First-principles data

Compound & Symmetry & Method & Result \\
\hline
RhCu6Au2 & P6/mmm & r²SCAN & worst-axis ρ$_{0λ}$ 16.7 ×10⁻¹⁶ Ω m² \\
Sr$_3$Pd$_7$Pt$_2$ & R$\bar{3}$m & r²SCAN & first-neighbor distance r(Pd–Pt) 2.68 angstrom; closest Pd–Pd contact distance 2.74 angstrom; first-neighbor distance r(Sr–Pd) 3.15 angstrom; first-neighbor distance r(Sr–Pt) 3.18 angstrom \\